MgZn3Se3Te (#156), antimony at the tellurium position, site fraction 1/4 by r2SCAN meta-GGA -> unit-cell edge length a 4.112 Å, unit-cell edge length c 13.66 Å, average bond length at the dopant site (4 nearest neighbors) 2.576 Å, per-atom volume change ΔV/V0 -0.335 %
Ca3NbN3 (#63), neutral vacancy on the calcium sublattice (4-fold site), 28-atom simulation cell by DFT (PBEsol) (remark: doubtful: the moment doesn't fit the electron count, so bands are partly filled on this k-mesh) -> total spin magnetic moment of the cell 0.665 Bohr magnetons, maximum spin magnetic moment on a single atom 0.068 Bohr magnetons